[r2SCAN] InGaZnO4 in the amorphous phase, Zn atom (neighbours O at 1.96, 1.97, 1.97 and 2.38 Å; nearest metal In at 3.04 Å; 2.77 Å from the defect) at an O vacancy (charge +2; the missing O was bonded to 1 Ga and 2 Zn; nearest metals Zn at 2.2 Å, Ga at 2.5 Å, Zn at 2.8 Å, Ga at 3.1 Å and Ga at 3.5 Å) (remark: not checked against measurements; a learned potential made the glass; without the cell's charged background, about 0.2 eV higher per unit of positive charge; with the core hole its sign may differ): initial-state Zn 1s core-level binding energy shift relative to the Zn average in the defect-free film = 0.51 eV, initial-state contribution to the Zn 1s binding energy shift, referenced to the same atom with no defect present = 0.80 eV